DFT results

Compound	Theory	Volume [Å³ per atom]
α-ZrNI	r2SCAN+D3	24.3